Computed values

According to HSE06, with r2SCAN's spin-orbit correction, ordered BaSr0.5Ca0.5InSbO6 [P1] (wavelength: 266, thickness: 1200, diameter: 40, bias: 3, gap: HSE06, bands: semilocal) has a calculated band gap in the photodiode of 3.30 eV. According to DFT (r2SCAN), the (211) surface of chalcopyrite CuAlSe2 [I-42d] has a surface energy of 0.57 J/m2.